- Ba1 Nb1 O8 P2 [C2/m]: PBEsol (remark: doubtful: the average over energy may be far from the value at the Fermi level itself, and can even change the other way) N(E) within ~0.4 eV of E$_{F}$ 0.515 states/eV per atom
- MoCuAl2 [Cmmm], neutral N interstitial, 32-atom cell: r²SCAN-L N(E) within ~0.4 eV of E$_{F}$ 0.374 states/eV per atom
- Ga3 Hf1 Ni4 [P4/mmm]: r2SCAN N(E) within ~0.4 eV of E$_{F}$ 0.498 states/eV per atom
- Cu2 Ge1 Pd1 Se4 [I$\bar{4}$2m]: HSE06 N(E) within ~0.4 eV of E$_{F}$ 0.266 states/eV per atom
- Al9 Ca2 La1 [R$\bar{3}$m]: vdW-DF3-opt2 N(E) within ~0.4 eV of E$_{F}$ 0.442 states/eV per atom
- rock-salt HfC [Fm-3m], Zn substituting for Hf, 1 in 16: rVV10 N(E) within ~0.4 eV of E$_{F}$ 0.232 states/eV per atom
- As1 Sc3 Se2 [C2/m]: AM05 N(E) within ~0.4 eV of E$_{F}$ 0.502 states/eV per atom
- Ag1 Pd2 Y5 [Fmmm]: HSE06 N(E) within ~0.4 eV of E$_{F}$ 0.843 states/eV per atom
- Al3 As4 In3 N2 [P3m1]: HSE06 N(E) within ~0.4 eV of E$_{F}$ 0.042 states/eV per atom
- In3 S4 [I4$_{1}$/amd], Mg$_\text{In}$ defect (6-fold site), 1 out of 12: HSE06 N(E) within ~0.4 eV of E$_{F}$ 0.253 states/eV per atom
- Co1 Fe6 [R$\bar{3}$m], neutral V$_\text{Fe}$ defect (next to 8 Fe), supercell of 28 atoms: PBEsol N(E) within ~0.4 eV of E$_{F}$ 0.892 states/eV per atom, spin polarisation in the vicinity of the Fermi level 12.31 %, net spin magnetisation per cell 61.01 Bohr magnetons, max. atomic spin moment m$_{s}$ 2.667 Bohr magnetons
- B1 La1 Ni1 Rh2 [P2/m], Co$_\text{Ni}$ defect, 1 out of 6: HSE06 N(E) within ~0.4 eV of E$_{F}$ 0.107 states/eV per atom
- Ca1 La1 P2 Pd5 [P4/mmm], Hf$_\text{Ca}$ defect, 1 out of 4: r²SCAN+SOC N(E) within ~0.4 eV of E$_{F}$ 0.276 states/eV per atom
- Nb2 Se6 Ti1, two-dimensional structure: r2SCAN N(E) within ~0.4 eV of E$_{F}$ 0.538 states/eV per atom
- Mg2Co2Ge [P4/mbm], In substituting for Ge, 25% In: HSEsol (remark: doubtful: this method may have relaxed the cell to another structure than the given one) N(E) within ~0.4 eV of E$_{F}$ 0.271 states/eV per atom, spin polarisation in the vicinity of the Fermi level -10.55 %, net spin magnetisation per cell 13.17 Bohr magnetons, max. atomic spin moment m$_{s}$ 1.794 Bohr magnetons
- Ga2 Mg1 Nb1 [P4/mmm]: r²SCAN+rVV10 N(E) within ~0.4 eV of E$_{F}$ 0.470 states/eV per atom
- Co2 La4 Mg3 [P2/m], neutral V$_\text{La}$ defect (15-fold site), supercell of 36 atoms: AM05 N(E) within ~0.4 eV of E$_{F}$ 0.915 states/eV per atom
- Ag5 Sr1 [F$\bar{4}$3m], Zr$_\text{Sr}$ defect, 1 out of 4: PBEsol N(E) within ~0.4 eV of E$_{F}$ 0.443 states/eV per atom
- C3 Si1 Ti8 [R$\bar{3}$m], Hf$_\text{Ti}$ defect (3-fold site), 1 out of 16: MS-B86bl N(E) within ~0.4 eV of E$_{F}$ 0.660 states/eV per atom
- Ga4 Ni3 Y2 Zn1 [P$\bar{4}$m2], neutral V$_\text{Ni}$ defect (5-fold site), supercell of 30 atoms: PBEsol N(E) within ~0.4 eV of E$_{F}$ 0.620 states/eV per atom
- In3 N1 Sb2 [I$\bar{4}$m2]: r²SCAN+SOC N(E) within ~0.4 eV of E$_{F}$ 0.202 states/eV per atom
- Co2 Hf1 Ni1 Si5 [P3m1], Ga$_\text{Si}$ defect (site 5 of 5), 1 out of 20: HSE06 N(E) within ~0.4 eV of E$_{F}$ 0.292 states/eV per atom
- Al4 Ga2 La1 Pd1 [P4/mmm]: HSE06 N(E) within ~0.4 eV of E$_{F}$ 0.178 states/eV per atom
- BaCa3Al8 [P3m1], neutral Ca vacancy (next to 12 Al and 4 Ca), 36-atom cell: HSE06 N(E) within ~0.4 eV of E$_{F}$ 0.416 states/eV per atom
- Ca2 Pt4 Si3 Sn1 [P$\bar{4}$m2], neutral V$_\text{Ca}$ defect, supercell of 30 atoms: r2SCAN N(E) within ~0.4 eV of E$_{F}$ 0.433 states/eV per atom
- Cl5 Cs2 O1 W1 [I4mm]: PBEsol (remark: doubtful: the average over energy may be far from the value at the Fermi level itself, and can even change the other way) N(E) within ~0.4 eV of E$_{F}$ 0.285 states/eV per atom
- Al2 O1 Sc6 [Fm$\bar{3}$m], C$_\text{O}$ defect, 1 out of 4: LDA N(E) within ~0.4 eV of E$_{F}$ 0.930 states/eV per atom
- CaAuIn2 [Cmcm]: r2SCAN N(E) within ~0.4 eV of E$_{F}$ 0.303 states/eV per atom
- Cu1 Mo1 Ru5 W1 [Amm2]: N12 N(E) within ~0.4 eV of E$_{F}$ 0.820 states/eV per atom
- Fe1 Ga1 [R$\bar{3}$m], Pb$_\text{Ga}$ defect (site 1 of 3), 1 out of 13: r²SCAN+rVV10 N(E) within ~0.4 eV of E$_{F}$ 0.480 states/eV per atom, spin polarisation in the vicinity of the Fermi level -61.36 %, net spin magnetisation per cell 29.84 Bohr magnetons, max. atomic spin moment m$_{s}$ 2.644 Bohr magnetons
- In1 Ir7 [Fm$\bar{3}$m], neutral V$_\text{Ir}$ defect (next to 2 In and 10 Ir), supercell of 32 atoms: optB88-vdW N(E) within ~0.4 eV of E$_{F}$ 0.848 states/eV per atom
- Fe6Co5Ni [P-3m1]: HSE06 N(E) within ~0.4 eV of E$_{F}$ 0.316 states/eV per atom, spin polarisation in the vicinity of the Fermi level -34.66 %, max. atomic spin moment m$_{s}$ 3.416 Bohr magnetons